First-principles data

At the PBEsol (partly with r2SCAN force constants) + T-matrix and Boltzmann transport level, the point defect Er_Si in 3C-SiC (space group F-43m) (q = -1, no scattering by free electrons or holes) (remark: the same calculation in r2SCAN missed its lab check on dopants that give free carriers; the defect's scattering is probably a little low; from a small supercell, whose images affect the defect strongly) shows a number density of defects degrading the 300 K lattice thermal conductivity by 10% of 1.8e+18 cm⁻³ and a number density of defects degrading the 300 K lattice thermal conductivity by 50% of 3.6e+19 cm⁻³.